Simulation summary

r²SCAN predicts that the SnFe₈(011̄2) surface (space group No. 148) has a surface energy of 2.03 J/m².
r²SCAN predicts that Ba3BiN4 (space group Immm) has a net moment of 0.00 μB per atom.
r2SCAN+rVV10 predicts that Ba2AgP (space group Fm-3m) has an energy of formation of -0.79 eV per atom.
r²SCAN gives MoON (space group No. 187) a spin polarisation of the current, negative for the minority spin of 0.00 %, a lowest plasma frequency of any direction of 6.40 eV, a highest plasma frequency of any direction of 6.75 eV, a resistivity times mean free path of 9.2 10⁻¹⁶ Ω m², a resistivity times mean free path, along the best axis of 7.1 10⁻¹⁶ Ω m² and a resistivity times mean free path, along the worst axis of 10.9 10⁻¹⁶ Ω m².
r²SCAN predicts that HgCdTe2 (space group P3m1) has a density of 6.67 g/cm³, an energy above competing phases of 9 meV/atom and a cohesive energy of 1.89 eV/atom.
Boltzmann equation in r2SCAN+U gives V₃Ni₂AgCa₂O₁₂ (space group No. 142) (temperature: 300) (remark: without scattering by spins) a mean lattice thermal conductivity at 300 K by the Boltzmann equation in r2SCAN+U of 2.39 W/(m K), a lattice thermal conductivity in its worst direction at 300 K by the Boltzmann equation in r2SCAN+U of 2.26 W/(m K) and a ratio of the best direction's lattice thermal conductivity to the worst's at 300 K by the Boltzmann equation in r2SCAN+U of 1.09.
r²SCAN gives VLa₃O₇ (space group No. 8) a shear modulus of 42 GPa and a Young's modulus of 112 GPa.
r²SCAN gives the Nb₇Zr(112̄0) surface (space group No. 166) a surface energy of 2.08 J/m².
r2SCAN+D4 gives the Ti(011̄5) surface (space group No. 166) a surface energy of 2.15 J/m². Experimentally, Ti (phase not stated) has a mean surface energy of 1.69 J/m² (at the melting point).
r²SCAN gives Al₂NiSc (space group No. 63) a volume of 15.8 Å³ per atom.
G0W0@r2SCAN, with spin-orbit coupling where it matters, averaged at 300 K, over all directions predicts that HgTiO3 (space group R-3) has a mean electron mass by G0W0 of 0.63 mₑ.
r²SCAN predicts that Ni₆CuO₈ (space group No. 225) (remark: the magnetic order is undecided) has a largest atomic moment of 1.60 μB, a magnetisation of 0.08 T, a size of the spin polarisation at Fermi level of 98 % and a lead of parallel spins over the best other order of -83 meV per magnetic atom.